| compound | space group | experimental value | method | remark | result |
|---|---|---|---|---|---|
| Ga2O3 (gallium sesquioxide) | R3m, #160 | - | r2SCAN+rVV10 | - | magnetic moment per atom 0.00 μ_B/atom |
| LiSbS2 | Pna21, #33 | - | r2SCAN+rVV10 | - | computed electronic band gap 0.75 eV |
| Ga5ZnZr2 | I4/mmm, #139 | - | DFT-r2SCAN | - | density ρ 7.39 g/cm3; E_hull (compound itself excluded from the hull) 18 meV per atom; cohesive energy 3.89 eV per atom; DOS(EF) 0.28 per eV per atom |
| CsAsF6 (caesium hexafluoroarsenate) | R-3, #148 | - | DFT-r2SCAN | without LO-TO splitting | top zone-centre optical mode 673 cm^-1 |
| Mg2Si | Pnma | - | DFT-r2SCAN | - | magnetic moment per atom 0.00 μ_B/atom |
| ZnCl2 | Pna21 | density 2.98 g/cm³ (δ, calculated from lattice parameters) | r2SCAN+D4 | - | density ρ 3.05 g/cm3; E_hull (compound itself excluded from the hull) -745 meV per atom |
| BaZnV2O7 (barium zinc divanadate) | P21/c, #14 | - | r2SCAN+rVV10 | - | magnetic moment per atom 0.00 μ_B/atom |
| PdGe3P4 | I-42m | - | a learned potential, at 300 K with vibrations, on a structure that the potential relaxed and DFT didn't | - | volume at 300 K from a machine-learned potential including vibrational effects 19.76 Å³ per atom |